monoclinic Ga₅NPAs₃ (Cm, no. 8), (010) surface plane, slab thickness = 5.7 Å | r2SCAN | ionization potential: 5.54 eV
beta-CsBiS₂, (001) surface plane, slab thickness = 10.8 Å | HSE12s | ionization potential: 4.87 eV
orthorhombic SrMgZn₂F₈ (Cmmm, no. 65), (010) surface plane, slab thickness = 3.5 Å | r2SCAN | ionization potential: 6.98 eV
orthorhombic HfGeO₄ (Cmmm, no. 65), (010) surface plane, slab thickness = 13.3 Å | LAK | ionization potential: 7.73 eV